Ni4PtSi5 (P4/mmm) | rev-vdW-DF2 | ΔEf: -0.24 eV atom⁻¹
Ge2N4Si (I-42d), -1% biaxial strain in the (001) plane | DFT (LDA) | me*: 0.33 m_0